Simulation summary

Within GGA-PBEsol, orthorhombic La₂SSe₂ (Immm, orthorhombic) is found to have a lowest q = 0 optical phonon frequency ν_opt (minus sign if imaginary) of 76.54 cm⁻¹, a mean electronic dielectric constant ε∞ of 6.388, an orientation-averaged phonon thermal conductivity at 300 K of 4.638 W/m-K, a directionally averaged lattice thermal conductivity at 300 K without isotope scattering of 4.680 W/m-K and a polarization-averaged long-wavelength refractive index of 2.527.